Q: What does r2SCAN+rVV10 give for In2Mg3Ca (C2/m, no. 12)?
A: The density is 3.81 g/cm³, the energy above competing phases is 35 meV/atom, the cohesive energy is 2.42 eV/atom and the states at Fermi level is 0.36 per eV per atom.

When LaInS3 (orthorhombic, Pbam) is measured, the density is 4.58 g/cm³ (X-ray density).
Task: estimate the r2SCAN meta-GGA result for LaInS3 (Pnma).
Answer: density 4.92 g/cm³, energy above competing phases 20 meV/atom and cohesive energy 4.67 eV/atom

Q: What does r2SCAN meta-GGA give for Ta2Sc7N7 (P4/nmm, no. 129)?
A: The density is 6.52 g/cm³, the energy above competing phases is 36 meV/atom, the cohesive energy is 6.72 eV/atom and the states at Fermi level is 0.26 per eV per atom.

Q: What does r2SCAN meta-GGA give for Mg2TlSn2As5 (C2)?
A: The density is 5.08 g/cm³, the energy above competing phases is 41 meV/atom and the cohesive energy is 2.94 eV/atom.

Q: What does r2SCAN meta-GGA give for TaMoC2 (P63/mmc)?
A: The density is 11.69 g/cm³, the energy above competing phases is 118 meV/atom, the cohesive energy is 7.51 eV/atom and the states at Fermi level is 0.46 per eV per atom.

Task: estimate the r2SCAN meta-GGA result for AlYTe (P-3m1, no. 164).
Answer: density 4.43 g/cm³, energy above competing phases 286 meV/atom, cohesive energy 4.19 eV/atom and states at Fermi level 0.28 per eV per atom

Q: What does GGA-PBEsol give for Pd3As2Se4 (Pbca, no. 61)?
A: The density is 7.67 g/cm³, the energy above competing phases is 60 meV/atom and the states at Fermi level is 0.44 per eV per atom.

Experiment gives RhLi4H5 (orthorhombic, Cmcm) a density of 2.895 g/cm³ (single crystal, X-ray density from unit cell, single-crystal X-ray diffraction).
Q: What does r2SCAN+rVV10 give for RhLi4H5 (I4/m, no. 87)?
A: The density is 2.87 g/cm³, the cohesive energy is 2.85 eV/atom and the states at Fermi level is 0.143 per eV per atom.

Task: estimate the r2SCAN+rVV10 result for Lu2ZnSe4 (P-3m1).
Answer: density 6.82 g/cm³, energy above competing phases 39 meV/atom and cohesive energy 4.79 eV/atom

Task: estimate the r2SCAN meta-GGA result for ZnBeNi (I4mm, no. 107).
Answer: density 7.08 g/cm³, energy above competing phases 110 meV/atom, cohesive energy 3.53 eV/atom and states at Fermi level 0.39 per eV per atom

Q: What does r2SCAN meta-GGA give for Pt2RhAs4P2 (Pbca, no. 61)?
A: The density is 9.20 g/cm³, the energy above competing phases is 84 meV/atom, the cohesive energy is 4.45 eV/atom and the states at Fermi level is 0.40 per eV per atom.

Q: What does r2SCAN meta-GGA give for Sn3Ni4Zr4Sb (P-43m, no. 215)?
A: The density is 7.84 g/cm³, the energy above competing phases is -9 meV/atom, the cohesive energy is 5.23 eV/atom and the states at Fermi level is 0.27 per eV per atom.